First-principles data

At the hybrid DFT (HSE06) level, a neutral V-on-Pd antisite in Ti3VPdSi3 (Pm) (32-atom cell) shows a density of states within about 0.4 eV of the Fermi level of 0.486 states/eV per atom.
At the DFT (PBEsol) level, a neutral Ti-on-Mo antisite in MoTi4C4N (R-3m) (40-atom cell, from the pure elements) shows a defect formation energy of -1.94 eV.
According to DFT (r2SCAN), V2Al3 (C2/m) has a volume of 14.3 Å³ per atom.
At the RS-DDH level, O-site S (site 2 of 5) in K2MgH4Cr2O10 (P-1) (1 in 20) shows a theoretical widest gap near the Fermi level of 4.842 eV and a theoretical gap between filled and empty levels of 4.842 eV.
According to TM, RuSr2H6 (Fm-3m) has a theoretical band gap of 2.32 eV.
At the DFT (PBEsol) level, In-site Cd in antiperovskite InNi3N (1 in 8) shows a substitution energy of -0.03 eV.
According to hybrid DFT (HSE06), the MnWTa2(110) surface (Fm-3m) (11.1 Å film) has a net moment of 0.40 μB per atom.
At the TM level, a neutral Se vacancy defect (site 2 of 7) in Zn6MgSe7 (R3m) (42-atom cell, from the pure elements) (remark: doubtful: it includes the strain energy of another functional's geometry) shows a defect formation energy of 3.57 eV.
According to DFT (PBEsol), TaNbCo2P2 (Pmn21) has a volume of 12.4 Å³ per atom.
At the DFT (r2SCAN) level, neutral H in an interstitial position in ZnAgAu6Sr2 (C2/m) (30-atom cell) shows a density of states within about 0.4 eV of the Fermi level of 0.320 states/eV per atom.
According to DFT (LDA), a neutral Ga-on-Ti antisite (6-fold site) in GaTi5Sb2 (I4/mcm) (32-atom cell, from the pure elements) (remark: doubtful: it includes the strain energy of another functional's geometry) has a defect formation energy of 1.36 eV.
At the DFT (PBEsol) level, Sr-site K (site 2 of 2) in alpha-strontium metasilicate (C2/c) (1 in 6) shows a net spin moment of the cell of 1 μB and a largest spin moment on one atom of 0.083 μB.
According to DFT (r2SCAN), the Cu5Au(10-10) surface (P-62m) (3.9 Å film) has a surface energy of 1.61 J/m².
According to DFT (r2SCAN), neutral Cu in an interstitial position in PdCs2SeTe (Imm2) (35-atom cell) has a largest shift of a host atom of 1.012 Å.
According to DFT (r2SCAN), the FeCoScGe2(100) surface (I-4m2) (5.8 Å film) (remark: doubtful: the cell isn't fully relaxed) has a net moment of 0.52 μB per atom.
According to MS1, the PdFr2H6(110) surface (Fm-3m) (6.4 Å film) (remark: doubtful: it includes the strain energy of another functional's geometry) has a surface energy of 0.14 J/m².